Calculated properties

Task: estimate the r2SCAN+rVV10 result for a W-on-Mg substitution (WMg) in akimotoite (MgSiO<sub>3</sub>) (R-3) (1 in 14) (remark: doubtful: the run may have ended in a false, metastable or unconverged electronic or spin state).
Answer: energy of substitution 8.6 eV

Q: What does optPBE-vdW give for a Cl substitutional on S in Pb₃SSeTe (C2/m) (1-in-6 replacement) (remark: doubtful: it includes the strain energy of another functional's geometry)?
A: The energy of substitution is -0.4 eV.

Q: What does HSE06 give for Ag substituting for Cu (5-fold site) in CaCu2As2 (Cmme) (1 in 12)?
A: The energy of substitution is 0.6 eV.

Q: What does LDA give for Se substituting for P (next to 3 Fe and 6 Ti) in TiFeP (P-62m) (1 in 9) (remark: doubtful: it includes the strain energy of another functional's geometry)?
A: The energy of substitution is 1.4 eV.

Q: What does MS-PBEl give for a Hf-on-Ti substitution (HfTi) (site 2 of 2) in Ti<sub>3</sub>Al<sub>4</sub>C<sub>6</sub> (R-3m) (1 in 12) (remark: doubtful: it includes the strain energy of another functional's geometry)?
A: The energy of substitution is -0.3 eV.

Q: What does optB88-vdW give for a Mn-on-vanadium substitution (Mn<sub>V</sub>) (site 1 of 2) in GaV<sub>4</sub>SiN<sub>2</sub> (P-6m2) (1 in 16) (remark: doubtful: it includes the strain energy of another functional's geometry)?
A: The energy of substitution is 1.0 eV.

Q: What does PBEsol give for Te substituting for As (next to 1 Ga and 3 In) in In2GaAlAs4 (Pm) (1 in 16)?
A: The energy of substitution is 0.6 eV.

Q: What does PBEsol give for a N-on-Te substitution (NTe) in Zr<sub>5</sub>Te<sub>4</sub> (I4/m) (1 in 12)?
A: The energy of substitution is 0.6 eV.

Task: estimate the LDA result for Co substituting for Ni in Ca4Ni (R-3m) (1 in 7) (remark: doubtful: it includes the strain energy of another functional's geometry).
Answer: energy of substitution 1.0 eV

Task: estimate the HSE06 result for an As-on-Si substitution (AsSi) in zircon-type ZrSiO<sub>4</sub> (1 in 6) (remark: doubtful: it includes the strain energy of another functional's geometry).
Answer: energy of substitution 7.7 eV

Task: estimate the PET-OMat-S (machine-learned potential) result for a Ce-on-La substitution (CeLa) in Rh<sub>5</sub>LaSrAs<sub>2</sub> (P4/mmm) (1 in 4).
Answer: energy of substitution -0.8 eV

Task: estimate the LDA result for Fe substituting for Al (4-fold site) in Hf2Zr2Al2C5 (Cm) (1 in 6) (remark: doubtful: it includes the strain energy of another functional's geometry).
Answer: energy of substitution 1.2 eV

Task: estimate the HSE06 result for Ta substituting for Hf (6-fold site) in Hf5Si4 (P41212) (1 in 20).
Answer: energy of substitution -0.1 eV

Task: estimate the PET-MAD-S 1.6 (machine-learned potential) result for Ti substituting for Zr (next to 2 N and 2 Ru) in Zr4RuN2 (Cmcm) (1 in 16).
Answer: energy of substitution 0.4 eV

Task: estimate the rVV10 result for Cl substituting for I (2-fold site) in PtPbBi6I12 (R-3) (1 in 24).
Answer: energy of substitution -0.4 eV

Q: What does PBEsol give for Pb substituting for Bi (next to 4 Se and 2 Te) in Bi3TeSe3 (P21/m) (1 in 12)?
A: The energy of substitution is -0.5 eV.

Task: estimate the LDA result for Pd substituting for Ni in Ti4Pt3NiGe4 (R3m) (1 in 4) (remark: doubtful: it includes the strain energy of another functional's geometry).
Answer: energy of substitution 0.0 eV

Q: What does r2SCAN give for a Sr-on-K substitution (SrK) in KGeTe<sub>3</sub> (P-1) (1 in 6)?
A: The energy of substitution is -0.9 eV.

Task: estimate the r2SCAN+D3(BJ) result for N substituting for C (site 2 of 2) in Zr5NbC6 (C2/m) (1 in 18).
Answer: energy of substitution -2.0 eV

Q: What does PET-OMat-S (machine-learned potential) give for a Zr-on-Mg substitution (ZrMg) in Al<sub>2</sub>MgO<sub>4</sub> (Cmcm) (1 in 6)?
A: The energy of substitution is 3.3 eV.

Task: estimate the HSE06 result for an Y-on-La substitution (YLa) (15-fold site) in SnZn<sub>5</sub>La<sub>2</sub> (P2<sub>1</sub>/m) (1 in 8) (remark: doubtful: it includes the strain energy of another functional's geometry).
Answer: energy of substitution 0.1 eV

Q: What does r2SCAN give for Ir substituting for W in D019 WCo3 (P63/mmc) (1 in 6) (remark: doubtful: it includes the strain energy of another functional's geometry)?
A: The energy of substitution is 0.3 eV.

Task: estimate the r2SCAN+rVV10 result for an Ag-on-Ru substitution (AgRu) in Co<sub>5</sub>RuTa<sub>2</sub> (Cmmm) (1 in 4).
Answer: energy of substitution 1.5 eV

Task: estimate the HSE06 result for Si substituting for Al (next to 9 Al and 3 Cu) in CoCuAl4 (P3m1) (1 in 16) (remark: doubtful).
Answer: energy of substitution 0.5 eV